DFT results

Compound  Theory  Remark  Result
Ru atom occupying the B lattice site of a freestanding h-BN single layer  r2SCAN+rVV10  depends on the cell's size; not checked against measurements  neutral-defect formation energy vs. hcp Ru and α-B 7.87 eV
substitutional In on the Se site in freestanding 1T-PtSe<sub>2</sub> monolayer  r2SCAN+rVV10  depends on the cell's size; not checked against measurements  formation energy of the neutral defect relative to solid In and solid Se 1.62 eV
Te-for-Se substitution in a suspended 2H Janus MoSSe monolayer  rev-vdW-DF2  not checked against measurements  formation energy of the neutral defect relative to solid Te and solid Se 0.80 eV
F_Se in free-standing puckered monolayer SnSe  HSE06  not checked against measurements  defect formation energy in the neutral charge state, with chemical potentials set by F<sub>2</sub> gas and solid Se -1.24 eV